A neutral native oxygen interstitial (O(i)) in WMnGa2O8 [Cmmm] (24-atom cell, μi = μi(pure element)) was studied in r²SCAN, where its E$_f$ equals 2.3 eV.

Within r2SCAN+SOC, a neutral tin vacancy defect ($\mathrm{v_{Sn}}$) (site 1 of 3) in lead tin sulfide (PbSnS$_2$) [C2/m] (vs. pure elements, 48 atoms/cell) (remark: doubtful: it includes the strain energy of another functional's geometry) is found to have an E$_f$ of 0.6 eV.

Within r²SCAN, neutral antisite nickel on the gallium sublattice ($\mathrm{Ni_{Ga}}$) (4-fold site) in La$_2$Ni$_4$InGa$_3$ intermetallic [P-4m2] (vs. pure elements, 30 atoms/cell) is found to have an E$_f$ of 1.3 eV.

A neutral sulfur vacancy defect ($\mathrm{v_{S}}$) (site 2 of 3) in Cd$_5$PbS$_3$Te$_3$ [Cm] (vs. pure elements, 36 atoms/cell) was studied in PBEsol, where its E$_f$ equals 2.9 eV.

Within r²SCAN, a neutral barium vacancy defect ($\mathrm{v_{Ba}}$) (next to 3 Pd) in Ba$_8$Pd$_3$Cu intermetallic [R-3m] (vs. pure elements, 24 atoms/cell) is found to have an E$_f$ of 2.1 eV.

Neutral antisite antimony on the tellurium sublattice ($\mathrm{Sb_{Te}}$) (6-fold site) in a sheet of Bi$_2$Sb$_2$Se$_3$Te$_3$ (vs. pure elements, 20 atoms/cell) was studied in LAK (remark: doubtful: it includes the strain energy of another functional's geometry), where its E$_f$ equals 1.2 eV.

Within optPBE-vdW, a neutral Zn vacancy (next to 4 Se) in CdZn3Se2Te2 [Pmm2] (32-atom cell, from the pure elements) (remark: doubtful: it includes the strain energy of another functional's geometry) is found to have an E$_f$ of 2.5 eV.

Within r2SCAN+SOC, a neutral strontium vacancy defect ($\mathrm{v_{Sr}}$) (site 1 of 2) in strontium tantalum titanium oxide (Sr$_3$Ta$_2$TiO$_9$) [P-3m1] (vs. pure elements, 45 atoms/cell) is found to have an E$_f$ of 1.9 eV.

A neutral carbon vacancy defect ($\mathrm{v_{C}}$) (site 6 of 7) in Sn$_2$Si$_6$C$_7$Ge [R3m] (vs. pure elements, 48 atoms/cell) was studied in r²SCAN, where its E$_f$ equals 3.8 eV.

Within r²SCAN, a neutral interstitial nitrogen atom ($\mathrm{N_{i}}$) in Mg$_8$In intermetallic [I4/mmm] (supercell of 27 atoms, under magnesium-rich conditions) is found to have an E$_f$ of -1.5 eV.

Neutral antisite antimony on the magnesium sublattice ($\mathrm{Sb_{Mg}}$) in potassium magnesium antimonide (KMg$_4$Sb$_3$) [P4/mmm] (vs. pure elements, 32 atoms/cell) was studied in PBEsol (remark: doubtful), where its E$_f$ equals 1.7 eV.

Within PET-OMat-S (machine-learned potential), a neutral zirconium vacancy defect ($\mathrm{v_{Zr}}$) (14-fold site) in Zr$_5$AgSn$_3$ intermetallic [P6$_3$/mcm] (vs. pure elements, 36 atoms/cell) is found to have an E$_f$ of 2.6 eV.

A neutral Cd interstitial in Cd5ZnSTe5 [Pmm2] (24-atom cell, from the pure elements) was studied in LDA (remark: doubtful: it includes the strain energy of another functional's geometry), where its E$_f$ equals 1.4 eV.

Within r²SCAN, neutral antisite tellurium on the mercury sublattice ($\mathrm{Te_{Hg}}$) (next to 1 Se and 3 Te) in Hg$_2$Cd$_4$SeTe$_5$ [P3m1] (vs. pure elements, 36 atoms/cell) is found to have an E$_f$ of 1.7 eV.

Within SevenNet-0 (machine-learned potential), neutral antisite copper on the aluminum sublattice ($\mathrm{Cu_{Al}}$) (site 1 of 3) in PtCuAl$_6$ intermetallic [P4/mmm] (vs. pure elements, 32 atoms/cell) is found to have an E$_f$ of 0.2 eV.

A neutral native sulfur interstitial ($\mathrm{S_{i}}$) in rubidium aluminum sulfide (RbAlS$_2$) [C2] (vs. pure elements, 32 atoms/cell) was studied in MS-B86bl (remark: doubtful: it includes the strain energy of another functional's geometry), where its E$_f$ equals 0.3 eV.

Within PET-OMat-S (machine-learned potential), neutral antisite arsenic on the antimony sublattice ($\mathrm{As_{Sb}}$) in Al$_4$P$_2$AsSb [Amm2] (vs. pure elements, 48 atoms/cell) is found to have an E$_f$ of -1.0 eV.

A neutral native nitrogen interstitial ($\mathrm{N_{i}}$) in tantalum vanadium nitride (Ta$_3$VN$_4$) [P-6m2] (vs. pure elements, 32 atoms/cell) was studied in r²SCAN, where its E$_f$ equals 4.4 eV.

Within r2SCAN+SOC, a neutral Ag vacancy in KAg2SbSe4 [I-42m] (32-atom cell, from the pure elements) (remark: doubtful: it includes the strain energy of another functional's geometry) is found to have an E$_f$ of 0.4 eV.

A neutral bismuth vacancy defect ($\mathrm{v_{Bi}}$) in Bi$_2$AsTe [R-3m] (vs. pure elements, 32 atoms/cell) was studied in r²SCAN, where its E$_f$ equals -0.3 eV.

A neutral titanium vacancy defect ($\mathrm{Va_{Ti}}$) in TiVCrMn intermetallic [F-43m] (vs. pure elements, 32 atoms/cell) was studied in MS-PBEl (remark: doubtful: it includes the strain energy of another functional's geometry), where its E$_f$ equals 3.7 eV.

Within r2SCAN+SOC, a neutral yttrium vacancy defect ($\mathrm{v_{Y}}$) (site 1 of 3) in yttrium sulfide (Y$_8$S$_7$) [I4/mmm] (supercell of 30 atoms, under sulfur-rich conditions) (remark: doubtful: it includes the strain energy of another functional's geometry) is found to have an E$_f$ of -2.9 eV.

A neutral titanium vacancy defect ($\mathrm{v_{Ti}}$) (next to 3 N and 1 O) in Ti$_8$N$_4$O [P-4m2] (vs. pure elements, 26 atoms/cell) was studied in HSE06 (remark: doubtful: it includes the strain energy of another functional's geometry), where its E$_f$ equals 2.7 eV.

Within r2SCAN+SOC, a neutral palladium vacancy defect ($\mathrm{Va_{Pd}}$) in titanium vanadium palladium silicide (Ti$_3$VPdSi$_3$) [Pm] (vs. pure elements, 32 atoms/cell) is found to have an E$_f$ of 1.7 eV.

Within r2SCAN+SOC, a neutral native antimony interstitial ($\mathrm{Sb_{i}}$) in niobium aluminum antimonide (Nb$_2$AlSb$_3$) [P-4m2] (vs. pure elements, 24 atoms/cell) (remark: doubtful: it includes the strain energy of another functional's geometry) is found to have an E$_f$ of 6.3 eV.

Within r²SCAN, a neutral silicon vacancy defect ($\mathrm{Va_{Si}}$) (next to 1 Co, 3 Ni and 6 Si) in vanadium cobalt nickel silicide (V$_2$CoNi$_2$Si$_4$) [P3m1] (vs. pure elements, 36 atoms/cell) (remark: doubtful: it includes the strain energy of another functional's geometry) is found to have an E$_f$ of 2.1 eV.

Within AM05, a neutral magnesium vacancy defect ($\mathrm{v_{Mg}}$) in MgPtAu$_6$ intermetallic [C2/m] (vs. pure elements, 32 atoms/cell) (remark: doubtful: it includes the strain energy of another functional's geometry) is found to have an E$_f$ of 3.3 eV.

Within HSE06, a neutral In-on-Sb antisite (next to 3 Ga and 1 In) in InGa3AsSb3 [R3m] (32-atom cell, from the pure elements) (remark: doubtful: it includes the strain energy of another functional's geometry) is found to have an E$_f$ of 1.7 eV.

Neutral antisite niobium on the titanium sublattice ($\mathrm{Nb_{Ti}}$) (site 4 of 5) in NbTi$_5$C$_2$N$_4$ [P3m1] (vs. pure elements, 48 atoms/cell) was studied in r2SCAN+D3(BJ)-ATM, where its E$_f$ equals 1.5 eV.

A neutral Sr interstitial in NaSrVF6 [P312] (27-atom cell, from the pure elements) was studied in PBEsol, where its E$_f$ equals -1.3 eV.

Within PBEsol, a neutral native silicon interstitial ($\mathrm{Si_{i}}$) in zirconium tantalum silicide (Zr$_5$TaSi$_4$) [P4/m] (vs. pure elements, 30 atoms/cell) is found to have an E$_f$ of 0.4 eV.

Within LDA, a neutral indium vacancy defect ($\mathrm{v_{In}}$) in ordered In$_{0.4}$Ga$_{0.6}$P [I-4m2] (vs. pure elements, 30 atoms/cell) (remark: doubtful: it includes the strain energy of another functional's geometry) is found to have an E$_f$ of 4.1 eV.